Computed values

crystal  symmetry  case  functional  result
tungsten (W)  Ibam  -  MS-PBEl  electronic density of states near the Fermi level (within about 0.2 eV) 0.952 states/eV per atom
Ca3AlN  Pm-3m  on the lattice of Ca3GaN  LDA  electronic density of states near the Fermi level (within about 0.2 eV) 0.762 states/eV per atom
Zr2N  P42/mnm  -  LDA (VWN)  electronic density of states near the Fermi level (within about 0.2 eV) 0.534 states/eV per atom
SrAu2PdGe  Imm2  -  BEEF-vdW  electronic density of states near the Fermi level (within about 0.2 eV) 0.481 states/eV per atom
MgTiRu2  P4/mmm  on the lattice of MgVRu2  rSCAN  electronic density of states near the Fermi level (within about 0.2 eV) 0.867 states/eV per atom; Fermi velocity averaged over the Fermi surface 4.211 10⁵ m/s
Sb4AlNAs4  I-4  lattice parameters set to Sb4GaNAs4 values  SG4  electronic density of states near the Fermi level (within about 0.2 eV) 0.266 states/eV per atom
Ti3Pt2Au  P4/mmm  lattice parameters set to Sc3Pt2Au values  PBEsol  electronic density of states near the Fermi level (within about 0.2 eV) 1.527 states/eV per atom; spin polarization around the Fermi energy 12.62 %; maximum spin magnetic moment on a single atom 0.331 μB
ordered CuGa0.5Al0.5  C2/m  -  PBEsol  electronic density of states near the Fermi level (within about 0.2 eV) 0.316 states/eV per atom; Fermi velocity averaged over the Fermi surface 8.794 10⁵ m/s